At the r²SCAN ΔSCF on r²SCAN+rVV10 geometries level, a surface Ti atom (bonded to 6 O; 1.4 Å below the adsorbate-free surface's top heavy atom) beside reacted XeF2 (split into Xe (with no bond to the surface) and 2 × F (on Ti)) on hydroxylated anatase TiO₂(001) slab with 4.7 terminally bound OH per nm² of surface (adsorbed at an areal density of 0.78/nm²) (remark: its lab check passed, but had no case like this; the real surface's full reconstruction is left out; other products may be lower; less sure for a transition metal in a compound) shows an EB(Ti 2p3/2) − EB(substrate Ti 2p3/2) of -0.26 eV, an initial-state component of the Ti 2p3/2 binding energy shift with respect to the substrate line of -0.60 eV and a screening component of the substrate-referenced titanium 2p3/2 binding-energy shift of 0.34 eV.